Formula; Symmetry; Case; Method; Remark; Result
delafossite LaCuO2; R-3m; -; WC; -; lowest optical phonon frequency at Γ (imaginary shown as negative) 114.5 cm^-1
trigonal Hf2NbS3Te3; P3m1, #156; -; LDA (VWN); -; density of states N(E) averaged over approximately E_F ± 0.2 eV 0.533 states/eV per atom
orthorhombic MoB2; Pmmn, #59; -; DFT (r2SCAN); -; "density of states N(E) averaged over approximately E_F ± 0.2 eV 0.191 states/eV per atom; directionally averaged bare plasma frequency 4.046 eV; direction-averaged ρλ 19.11 10⁻¹⁶ Ω m²"
monoclinic Rb2KTlCl4; P2/m, #10; -; DFT (PBEsol); without LO-TO splitting; ω_max(Γ) 152 cm^-1
tetragonal Cs2PbF2Cl2; I4/mmm, #139; -; DFT (PBEsol); -; bulk elastic modulus 24 GPa
hexagonal AgZr4InC2; P-6m2, #187; -; DFT (r2SCAN); -; density of states N(E) averaged over approximately E_F ± 0.2 eV 0.605 states/eV per atom
trigonal Ag2HfCl6; P-31m, #162; -; vdW-DF2; -; calculated band gap 2.5 eV
hexagonal TiSe; P63/mmc, #194; uniaxial strain ∥ [0001]: -0.5%; PET-OMAD-S (machine-learned potential); -; lowest optical phonon frequency at Γ (imaginary shown as negative) 177.9 cm^-1
tetragonal Mg2TeF2; I4/mmm, #139; -; hybrid DFT (HSE06); -; calculated band gap 0.0 eV
tetragonal BaCaF4; I41/amd, #141; -; DFT (PBEsol); -; electron effective mass 0.51 mₑ
Cd3Zn2Se4Te; Cm; -; HSEsol; -; calculated band gap 1.4 eV
tetragonal ZrTi2CuCd2; I4/mmm, #139; -; r²SCAN+D3(BJ)-ATM; -; magnetization M 0.5 μB per atom
orthorhombic Be2SeS; Imma, #74; -; HSE06+BSE; -; n_BSE(589 nm) 2.431
tetragonal Sc6ZnGeN8; P-42m, #111; -; PET-OMAD-S (machine-learned potential); -; bulk elastic modulus 144 GPa
trigonal NiCuSb2; P-3m1, #164; -1% biaxial strain parallel to (11-20); CHGNet 0.3.0 (machine-learned potential); -; lowest optical phonon frequency at Γ (imaginary shown as negative) 37.29 cm^-1
orthorhombic MgCdZn2O4; Pmm2, #25; -; hybrid DFT (HSE06); -; calculated band gap 2.2 eV
hexagonal CuZnIn2; P63/mmc, #194; -; DFT (r2SCAN); -; enthalpy of formation 0.1 eV per atom
Zr6Al2GaC3; C2/m; -; AM05; doubtful: it includes the strain energy of another functional's geometry; alloy formation enthalpy from the R-3m parent compounds Zr2GaC and Zr2AlC 3.844 meV/atom
LaSn2; Fd-3m; -; PET-OMat-S (machine-learned potential); -; mean atomic volume 29 Å^3/atom
monoclinic Zr2Te3SeCl4; Cm, #8; shear strain of +4.5% between the [100] and [010] directions; r²SCAN0; -; calculated band gap 2.3 eV
ferroelectric LiNbO3; R3c; +3.6% shear strain between [0001] and [1-100]; DFT (PBEsol); -; "E_strain 2.484 meV/atom; shearing stress 2.107 GPa"
orthorhombic CoCuSn8; C222, #21; -; SevenNet-l3i5 (machine-learned potential); without LO-TO splitting; ω_max(Γ) 152 cm^-1
orthorhombic ZrCo2In; Immm, #71; -; hybrid DFT (HSE06); -; "density of states N(E) averaged over approximately E_F ± 0.4 eV 0.380 states/eV per atom; spin polarization around the Fermi energy -43.03 %; max. atomic spin moment m_s 1.881 Bohr magnetons"
rhombohedral CsIrTe2; R-3m, #166; -; DFT (PBEsol); -; "c13 28.88 GPa; c33 57.19 GPa; c44 25.28 GPa; Voigt-Reuss-Hill Poisson ratio ν_VRH 0.266; longitudinal acoustic velocity (polycrystalline average) 3.276 km s⁻¹; transverse sound velocity v_t of the polycrystalline aggregate 1.851 km s⁻¹"
Nb8Pd; I4/mmm; -; r²SCAN+SOC; -; enthalpy of formation -0.1 eV per atom
CaNiC2; Amm2; -; DFT (PBEsol); without LO-TO splitting; ω_max(Γ) 1511 cm^-1
L12 TiIr3; -; +2% biaxial strain parallel to (111); DFT (r2SCAN); -; lowest optical phonon frequency at Γ (imaginary shown as negative) 111.7 cm^-1
monoclinic MgPb5SSe5; P2/m, #10; +4.5% (001) biaxial strain, out-of-plane dimension fixed; hybrid DFT (HSE06); -; "calculated direct gap E_g,dir 1.107 eV; E_strain 33.28 meV/atom; average in-plane stress (tensile positive) 3.788 GPa"
CuMoO4-III; P-1, #2; -4.5% biaxial strain parallel to (010); PET-OMat-S (machine-learned potential); "not the ground state; without LO-TO splitting"; ω_max(Γ) 819 cm^-1
rhombohedral In3GaAlN5; R3m, #160; -3% biaxial strain parallel to (10-10); GW (G0W0 from HSE06); -; calculated band gap 1.3 eV
double perovskite Sr2AlTaO6; Fm-3m, #225; at a pressure of 2.5 GPa; DD-PBE0; -; calculated band gap 5.8 eV
LaMn2Ga2; I4/mmm; -; DFT (LDA); not the ground state; "density of states N(E) averaged over approximately E_F ± 0.2 eV 1.009 states/eV per atom; spin polarization around the Fermi energy -43.97 %; max. atomic spin moment m_s 2.247 Bohr magnetons"